r²SCAN, quasi-harmonic to first order run on orthorhombic V₅B₆ (space group Cmmm, no. 65) finished: mean linear thermal expansion coefficient at 300 K from r2SCAN = 5.3 10⁻⁶/K, r2SCAN average linear TEC in the range 300–1000 K = 7.1 10⁻⁶/K, mode-averaged Grüneisen parameter at 300 K calculated with the r²SCAN functional = 1.43, thermal pressure coefficient αK_T at 300 K calculated with r²SCAN = 4.45 MPa/K
r²SCAN+rVV10 run on trigonal NaMn₃Te₆ (space group P3̄m1, no. 164) finished: formation energy from the elements = -0.52 eV atom⁻¹
r²SCAN+rVV10 run on AgZnGaS3 (space group Cm) finished: formation energy from the elements = -0.72 eV atom⁻¹
r2SCAN run on cubic Ti₄Os₃Be (space group Im3̄m, no. 229) finished: magnetic moment per atom = 0.00 Bohr magnetons per atom
PBEsol+DMFT at 600 K with a fixed double counting, paramagnetic run on YCoSn (space group Pnma) finished: DMFT gap in the paramagnetic phase = 0.0 eV, DMFT mass enhancement 1/Z = 1.53, electronic specific heat coefficient γ per formula unit from dynamical mean-field theory = 9.9 mJ/(mol K²), DMFT local moment μ_loc (instantaneous) = 1.495 μ_B, long-time μ_loc (DMFT) = 0.41 μ_B
r2SCAN run on tetragonal Sc₄SbTe₃ (space group I4/mmm, no. 139) finished: formation energy from the elements = -1.25 eV atom⁻¹
r2SCAN run on YCrWO6 (space group Pna21) finished: formation energy from the elements = -2.88 eV atom⁻¹
r2SCAN run on MgIn2Ge2 (space group P-3m1) finished: magnetic moment per atom = 0.00 Bohr magnetons per atom
r²SCAN+rVV10 run on orthorhombic Sn₃Se₄ (space group Cmmm, no. 65) finished: magnetic moment per atom = 0.00 Bohr magnetons per atom
r2SCAN run on tetragonal Na₇O₂Cl₃ (space group I4/mmm, no. 139) finished: shear modulus = 21 GPa, Young's modulus E = 52 GPa
r2SCAN run on rhombohedral Mn₁₂Ge₅ (space group R32, no. 155) finished: shear modulus = 40 GPa, Young's modulus E = 102 GPa
r2SCAN run on cubic Ti₃Cu₂O (space group P4₁32, no. 213) finished: formation energy from the elements = -1.03 eV atom⁻¹
r²SCAN+U run on rhombohedral Mg₂MnWO₆ (space group R3, no. 146) finished: calculated density = 5.86 g cm⁻³, signed distance to the hull of all other phases (positive above) = 17 meV/atom
a test of r²SCAN+U's magnetic order (no splitting calculated) run on monoclinic TiV₃O₉ (space group Cc, no. 9) (remark: not an altermagnet) finished: average altermagnetic spin splitting (HSE06) = 0.000 eV
derived from r²SCAN and from the RPA on formation and cohesion (on r²SCAN's orbitals) run on Zr2N (space group P42/mnm) finished: absolute deviation of the functional's formation energy E_f from the RPA value = 0.08 eV atom⁻¹
r²SCAN+rVV10 run on tetragonal ZnBe₃Te₄ (space group I4̄2m, no. 121), (102) slab finished: IP = 5.50 eV
r²SCAN+U run on orthorhombic TiVO₄ (space group C222₁, no. 20) finished: magnetic moment per atom = 0.17 Bohr magnetons per atom
r2SCAN run on orthorhombic Nb₂SbO₆F (space group Imma, no. 74), (010) slab (remark: perhaps lowered by a distortion) finished: surface energy per unit area = 0.23 J m⁻²
r2SCAN run on orthorhombic Na₄Mn₂O₅ (space group Fddd, no. 70) finished: compression modulus = 90 GPa
r²SCAN+rVV10 run on rock-salt HoSe finished: calculated density = 8.80 g cm⁻³, total density of states (TDOS) at EF = 0.461 per eV per atom
r2SCAN run on monoclinic ZrO₂, (110) slab finished: surface energy per unit area = 1.46 J m⁻² [expt.: ZrO2 (monoclinic, P21/c): mean surface energy 1.9 J/m² (surface enthalpy, derived from calorimetric data)]
HSE06 run on hexagonal K₂Se₂ (space group P6̄2m, no. 189) finished: computed smallest direct gap = 2.21 eV
r²SCAN+rVV10 run on rhombohedral In₂TeS₂ (space group R3m, no. 160), (112̄3) slab finished: surface energy per unit area = 0.37 J m⁻²
r2SCAN run on α-BiFeO₃ finished: magnetic moment per atom = 0.00 Bohr magnetons per atom [expt.: BiFeO3 (perovskite): saturation moment per atom 0.01 μB (in a saturating field, 5 K, weak ferromagnetism of canted antiferromagnet, epitaxial film, SQUID magnetometry)]
vdW-DF-cx run on rhombohedral Ge₂Te₃ (space group R3̄m, no. 166) finished: magnetic moment per atom = 0.00 Bohr magnetons per atom
diffusion Monte Carlo on cohesion (with LDA's fixed nodes, against r²SCAN) run on Zr2ON2 (space group C2/m) finished: DMC correction to E_coh = 0.16 eV atom⁻¹
r²SCAN+rVV10 run on monoclinic BiSb₃Se₆ (space group P2₁/m, no. 11) finished: calculated density = 6.13 g cm⁻³, signed distance to the hull of all other phases (positive above) = 23 meV/atom, cohesive energy (E_coh) = 3.02 eV atom⁻¹
r²SCAN+DMFT at 600 K with a fixed double counting run on hexagonal Ir₃Si₂ (space group P6̄m2, no. 187), double counting: fixed, bands: r2scan, kelvin: 600 finished: magnetic-ion share of the DMFT DOS at the gap edge where that share is smaller (0 if gapless or if a wide band sets the gap) = 0.00 %
r2SCAN run on body-centered cubic W finished: formation energy from the elements = 0.00 eV atom⁻¹
r2SCAN run on trigonal Ca₃Ni₂H₉ (space group P3̄m1, no. 164) finished: shear modulus = 50 GPa, Young's modulus E = 122 GPa
the RPA on formation and cohesion (on r²SCAN's orbitals) run on monoclinic Al₄GeO₈ (space group C2/m, no. 12) finished: atomisation energy per atom within the random phase approximation (RPA) = 5.84 eV atom⁻¹, energy of formation from the elements within the RPA = -3.04 eV atom⁻¹
r2SCAN run on hexagonal ZrP (space group P63/mmc), (10-10) surface finished: surface energy per unit area = 1.37 J m⁻²